Formula, System, Theory, Remark, "Segregation energy, E_seg, with respect to the most stable bulk site in Rh (negative for attraction) [eV]"
bismuth grain-boundary diffusion along the CSL Σ5 (310)[001] symmetric tilt boundary in face-centred cubic rhodium, -, DFT-r2SCAN, this method missed its lab check, -1.15
B diffusion along the coincidence interface of Rh(111) with N-terminated TiN(111), "matched at 16:13 surface cells, rotated by 13.9°, TiN strained by -0.4% and -0.4%", DFT-PBEsol, the same calculation in r2SCAN missed its lab check; an idealized interface, -0.22